Computed values

1. chlorine substituting for oxygen in amorphous InGaZnO₄ with a low density of 4.75 g/cm³, mean of the values at the individual sites: HSE06 hybrid DFT (remark: a learned potential made the glass; not checked against measurements; some of its traps are shallow in r2SCAN, and may ionise in a larger cell) transition level below conduction band (+1/-1) -0.05 eV